DFT results

Ti-substituted Hf site in an a-HfO₂ layer stack contacted by TiN(001) electrodes, 2.1 Å from the terminating plane of the electrode at interface 1, local bonding 1 N + 5 O, density per area 8.6×10¹³ cm⁻² by DFT-PBEsol (remark: one site in one model) -> number of Bader electrons that the electrode gains from the defect -0.33, Bader charge of the Ti atom 1.98 e
interstitial N in a TiN(001)/m-ZrO₂(010)/TiN(001) stack, 2.0 Å from the outermost atomic plane of the electrode at interface 1, 9.2×10¹³ cm⁻² by DFT-PBEsol (remark: one site in one model; the defect moves or rebonds away from this site) -> number of Bader electrons that the electrode gains from the defect -1.03, Bader charge of the N atom -1.57 e
orthorhombic Hf₀.₅Zr₀.₅O₂ MIM capacitor with (111)-oriented TiN electrodes, 5.6 added O atoms per nm² and one Hf replaced by Y, 2.9 Å from the outermost electrode plane at interface 1, site bonded to 7 O, 6.3×10¹³ cm⁻² by DFT-r2SCAN (remark: one site in one model) -> number of Bader electrons that the electrode gains from the defect -0.37, length of the Y atom's shortest bond, to O 2.16 Å, Bader charge of the Y atom 2.16 e